Computed values

Q: What does r²SCAN+D3(BJ) give for As on the P site (As_{P}) in TaPO5 (P4/nmm) (on 1 of 8 sublattice sites)?
A: The substitutional energy is 4.29 eV.

Q: What does r²SCAN give for Zn on the Ga site (Zn_{Ga}) (site 1 of 3) in Ba2Pd3Ga4Sn (C222) (on 1 of 12 sublattice sites)?
A: The a is 6.358 angstrom, the lattice parameter b is 6.419 angstrom, the length of lattice vector c is 10.89 angstrom, the average distance from the dopant site to its 4 nearest neighbors is 2.619 angstrom and the relative change in volume per atom is -0.113 %.

Task: estimate the HSE06 result for cubic K2GeF6.
Answer: calculated direct band gap 8.732 eV

Q: What does PBEsol+SOC give for Al on the Nb site (Al_{Nb}) in L12 NbRu3 (with 25% aluminum)?
A: The electronic density of states near the Fermi level (within about 0.4 eV) is 1.172 states/eV per atom.

Q: What does r²SCAN give for a neutral O interstitial in ScIn2AlN4 (R-3m) (32-atom cell)?
A: The displacement d_max of the most displaced host atom is 0.623 angstrom.

Q: What does r²SCAN give for La3Al2Ga2 (Immm)?
A: The transverse elastic wave velocity in the polycrystal is 2.433 km s⁻¹ and the θD from elastic constants is 267.2 K.

Q: What does BEEF-vdW give for CaTiF6 (Fm-3m)?
A: The calculated band gap is 4.83 eV.

Task: estimate the r²SCAN result for Sr4MoVO8 (Cmmm).
Answer: a 5.472 angstrom, lattice parameter b 12.76 angstrom and length of lattice vector c 5.469 angstrom